Simulation summary

SiO2 (amorphous, OH coverage 4.1 nm⁻²), reaction O-H* + O-Nb(OEt)4* → (O)2Nb(OEt)3* + EtOH (later ligand exchange; following O-H* + Nb(OEt)5 → O-Nb(OEt)4* + EtOH; the grafted Nb is bonded to one O and one OH of the surface), 1.45 nm² cell by transition-state theory on HSE06-D3(BJ)//r²SCAN+rVV10 with a CCSD(T) cluster correction (remark: r2SCAN+rVV10 missed its lab check on barriers; one patch of a glass that a learned potential made; the products lie above the transition state) -> lg(k/s⁻¹) for passage through the transition state at 100 °C 8.2, lg(k/s⁻¹) for passage through the transition state at 200 °C 9.0, lg(k/s⁻¹) for passage through the transition state at 300 °C 9.6, lg(k/s⁻¹) for passage through the transition state at 400 °C 10.0